DFT results

## Si dangling bond (backed by three N) near the interface of SiO2 on Si3N4 (model 2), 2.4 Å into the amorphous Si3N4 from interface 2
r2SCAN results
remark: one site in one model; the glass itself may hold the carrier; the same calculation in HSE06 missed its lab check
(+1/0) charge transition level above the a-Si3N4 VBM: 0.41 eV